gaseous PMe2 (name: dimethylphosphorus) was studied in binary-encounter-Bethe (BEB) theory on G0W0 levels//ωB97X-D3(BJ) (remark: not checked against measurements), where its electron energy at the peak of the ionization cross section equals 65 eV.
An O atom (bonded to 3 In and 1 Ga; 2.71 Å from the defect) at an O vacancy holding two H (charge +2; as one H on metal and a hydroxyl; the missing O was bonded to 4 In; nearest metals In at 2.2 Å, In at 2.2 Å, In at 2.2 Å, In at 2.7 Å and In at 3.8 Å) in amorphous In-Ga oxide (In:Ga = 3:1) was studied in LAK on r2SCAN geometries (remark: such values missed their lab check; a learned potential made the glass), where its quadrupole coupling C_Q of ¹⁷O equals 2.62 MHz.
CH3C(O)O* dissociation to CH2C(O)O* + H* at the (100) surface of rhodium was studied in r2SCAN+rVV10//rev-vdW-DF2 (remark: the same calculation in rev-vdW-DF2 missed its lab check), where its activation barrier from the adsorbed reactant equals 0.46 eV.
The etch step *TaF2 + *F → TaF3(g) (the Ta is an adatom, and takes F from the terrace) on F-covered Ta(110) (7.3 F atoms per nm² on the terrace) (1.23 nm² surface cell) was studied in r2SCAN+rVV10 (remark: not checked against measurements), where its reaction energy (to the adsorbed products, before desorption) equals 0.82 eV and its reaction energy (to the adsorbed product in its lowest form found) equals 0.70 eV.
Within G0W0@ωB97X-D3(BJ)//ωB97X-D3(BJ), gaseous SiCl2(NH2) (name: amidodichlorosilicon) (remark: not checked against measurements) is found to have a binding energy of occupied level 13 (counted from the highest, with levels of like energy grouped) of 17.7 eV, a binding energy of occupied level 14 (counted from the highest, with levels of like energy grouped) of 17.9 eV, a binding energy of occupied level 15 (counted from the highest, with levels of like energy grouped) of 25.2 eV, a binding energy of occupied level 16 (counted from the highest, with levels of like energy grouped) of 25.7 eV and a binding energy of occupied level 17 (counted from the highest, with levels of like energy grouped) of 27.7 eV.
Within r2SCAN+rVV10, zinc blende GaN with Sr on 4.17% of the cation sites and Hf on 4.17% of the cation sites (stress-free, one quasi-random Ga44Sr2Hf2N48 cell) (remark: not checked against measurements) is found to have an energy relative to the wurtzite phase of 37.5 meV per formula unit.
Within r2SCAN, an In atom (neighbours O at 2.09, 2.12, 2.12, 2.13, 2.25 and 2.46 Å; nearest metal In at 3.10 Å; 2.59 Å from the defect) at interstitial H (charge +1; as a hydroxyl; nearest metals In at 2.5 Å, In at 2.6 Å, In at 2.6 Å, In at 2.8 Å and In at 3.1 Å) in a-InGaZnO (In:Ga:Zn = 10:1:1) (remark: such values missed their lab check, which had only other elements; a learned potential made the glass; includes a lasting rearrangement of the glass) is found to have a quadrupole coupling C_Q of ¹¹⁵In of 221 MHz and a field-gradient asymmetry η of 0.27.
Within RPBE on rescaled r2SCAN geometries, a suspended (110)-oriented film, 0.83 nm in thickness, of hafnium disilicide (HfSi2) (space group Cmcm) (14 atomic planes thick, silicon outermost on each side, initially 0.38 Å from the silicon plane beneath, conduction along [1-10] at 300 K) (remark: not checked against measurements) is found to have a ballistic conductance per width (Fermi level shifted by -0.2 eV) of 4.18 G₀/nm, a ballistic conductance per width (Fermi level shifted by -0.1 eV) of 3.71 G₀/nm, a ballistic conductance per width (Fermi level shifted by +0.1 eV) of 2.16 G₀/nm and a ballistic conductance per width (Fermi level shifted by +0.2 eV) of 2.37 G₀/nm.
Within r2SCAN, an O atom (bonded to 4 Ga; to 3 Ga without the defect; 3.01 Å from the defect) at interstitial H (charge +1; as a hydroxyl; nearest metals Ga at 2.4 Å, Ga at 2.5 Å, Ga at 2.8 Å, Ga at 3.0 Å and Ga at 3.1 Å) in Ga2O3 with an amorphous structure (remark: such values missed their lab check; a learned potential made the glass; includes a lasting rearrangement of the glass) is found to have a quadrupole coupling C_Q of ¹⁷O of -4.28 MHz and a field-gradient asymmetry η of 0.49.
Within HSE06, Be on Al's site next to a vacancy of N in wurtzite AlN (space group P63mc) (charge -1, spin 1/2, about Cs symmetry, nucleus: N with 4 Al at 1.88 to 1.90 Å, 1.9 Å from the atom with the most spin) is found to have a net p spin on the atom (in its PAW sphere) of 0.018 electrons.
Within RPBE//r2SCAN+rVV10, the reaction O-TiCl3* + H2O → O-TiCl2(OH)* + HCl (co-reactant's ligand exchange; following O-H* + TiCl4 → O-TiCl3* + HCl; the grafted Ti is bonded to one O and two OH of the surface) on hydroxylated (0001) surface of hexagonal La2O3 with 10.0 OH groups per nm² (1.20 nm² surface cell) (remark: not checked against measurements) is found to have an adsorption energy before reaction (negative if bound) of -0.43 eV, a reaction energy (from the separated reactants to the separated products) of 0.46 eV, a reaction energy (from the separated reactants to the adsorbed products, before desorption) of 0.37 eV and a desorption energy of the gaseous product of 0.09 eV.
The reaction Se-Se + HCl → Se-Cl + H-Se of one molecule with one Se-Se bond in amorphous-phase As2Se3 (single Se–Se bond (2.36 Å) chosen for a low TS energy, attacked Se with 1 Se and 1 As neighbours, leaving Se with 1 Se and 1 As neighbours at an angle of 99° to the bond) was studied in PBE0-D3(BJ) on r2SCAN+rVV10 geometries (remark: a learned potential made the glass), where its calculated gap of the cell at Γ (before the molecule comes) equals 2.72 eV, its calculated gap of the cell at Γ (with the molecule beside it, before it reacts) equals 2.66 eV and its calculated gap of the cell at Γ (in the product) equals 2.66 eV.
Si-site Sc at the Si-core 90° partial (Shockley type, basal plane) in silicon carbide (SiC) (space group P6_3mc) (4H polytype, Burgers vector 1/3⟨1-100⟩, line along ⟨11-20⟩, glide plane (0001), core structure: glide set, with the double-period reconstruction, one defect per 12.3 Å of line) was studied in HSE06 on r2SCAN geometries (remark: the same calculation in r2SCAN missed its lab check in Si), where its binding energy to the dislocation (positive if they attract, charge -1) equals 1.49 eV and its binding energy to the dislocation (positive if they attract, charge 0) equals 2.59 eV.
Within optB88-vdW//rev-vdW-DF2, the reaction Ta((CH3)3CN)(N(CH3)2)3(NH)* → Ta((CH3)3CN)(N(CH3)2)2(NH)* + N(CH3)2* on N-terminated ε-TaN(10-11) (remark: the same calculation in rev-vdW-DF2 missed its lab check) is found to have an activation barrier from the adsorbed reactant of 0.71 eV.
The etch reaction GaF3(s) + 3 C2H6(g) → Ga(C2H5)3(g) + 3 HF(g) of bulk solid phase of GaF3 (space group R-3c) was studied in ωB97M-V//r2SCAN+rVV10 (remark: only r2SCAN+rVV10 has a lab check's verdict), where its overall reaction energy per atom removed equals 5.75 eV.
Within r2SCAN+rVV10 with HSE06 band edges, lithium in an interstitial position (Li(i)) in rocksalt lead(II) sulfide (each chemical potential set to the energy per atom of the pure element) (remark: a lower state may be missing; not checked against measurements) is found to have a formation energy with Fermi level in mid gap of -0.83 eV and a most stable charge with Fermi level in mid gap of 1 e.
Within r2SCAN-D4/SMD//B3LYP-D4, the aqueous oxidation of the Si-Si bond of Si(AsH2)(SiH3)(OH)-SiH3 (a cluster model of silicon with arsenic) by H2O2 (1 M etchant, +3 explicit H2O, multi-step oxidation) (remark: this method missed its lab check; in ωB97M-V/SMD it lies below a neighboring minimum, so is no barrier from that side) is found to have a Gibbs energy of the second transition state relative to the separated reactants (H transfer, 25 °C) of 61.5 kJ/mol.
Pd2In (space group Pnma) (no grain boundaries, completely diffuse surface scattering, orientation average) was studied in PBEsol + a Boltzmann size-effect model (remark: not checked against measurements; its bulk resistivity comes from a calculation that missed its lab check), where its square-wire resistivity at 295 K (5 nm wide) equals 47.0 μΩ cm, its square-wire resistivity at 295 K (10 nm wide) equals 30.7 μΩ cm, its square-wire resistivity at 295 K (20 nm wide) equals 22.3 μΩ cm and its square-wire resistivity at 295 K (50 nm wide) equals 17.3 μΩ cm.
Within rev-vdW-DF2, the band of the symmetric B-F stretch of F bonded to B (one mode per cell) at the reacting site before the step F* + BF2* → BF3 (earlier: BF3 dissociates at its bond to F) on bare Ir(111) (1.0 nm² cell) (remark: such values missed their lab check in r2SCAN+rVV10) is found to have a harmonic wavenumber of 1075 cm-1.
Within r2SCAN, Si substituting for Ti at the Σ3 (112)[1-10] symmetric tilt grain boundary in rock-salt TiN (1 solute atom per 0.88 nm²) (remark: not checked against measurements) is found to have a segregation energy from a substitutional site in bulk TiN (negative if bound) (most stable site) of -1.03 eV.
Within r2SCAN, one impact of a neutral 25 eV F atom on clean monoclinic HfO2(-111) surface (at normal incidence, lateral offsets 0.80 Å from O (1.2 Å down from the top) and 1.59 Å from Hf (1.2 Å down from the top), surface at 0 K) (remark: not checked against measurements; one trajectory, not a mean) is found to have a lasting energy change (of the relaxed slab holding the F and whatever left it, at rest, over the untouched slab and the free projectile) of -1.43 eV.
Within r2SCAN, diffusion of the interstitial O along the Σ5 (210)[001] symmetric tilt grain boundary in fluorite NiSi2 (remark: not checked against measurements; some host atoms leave their sites in the lowest form) is found to have a migration barrier (along [001]) of 1.81 eV, a migration barrier (along [1-20]) of 1.81 eV, a migration barrier in the easiest direction minus the bulk's of 0.85 eV and a migration barrier in the easiest direction minus the bulk's, plus the segregation energy of -1.21 eV.
2H-MoS2 (P63/mmc) with Ta on 3.12% of the Mo sites (5.8×10²⁰ cm⁻³) (bulk layered crystal, periodic array of neutral dopants, at the undoped r2SCAN+rVV10 lattice) was studied in r2SCAN on r2SCAN+rVV10 geometries (remark: the same calculation in HSE06 missed its lab check), where its change from spin-orbit coupling in the optical effective mass (undoped host with as many holes in rigid bands) equals 0.0 %.
The boron–vacancy complex (B(Ga)–V(N)) in wurtzite gallium(III) nitride (space group P6_3mc) (spin-polarized, total moment 0 μB at charge state +3 and 1 μB at charge state +2) was studied in HISS + one-dimensional multiphonon theory with HSE06 coupling (remark: one charge is never the lowest (negative U); the repulsion is overstated; such values missed their lab check badly, and real capture can be far faster), where its direct multiphonon capture cross-section at 300 K (hole capture at charge +2) equals 3.6e-20 cm².